tetragonal HfFePd6 (space group P4/mmm), ε_biax = -1.6% in the (001) plane by DFT (LDA) → magnetic moment per atom 0.54 μB/atom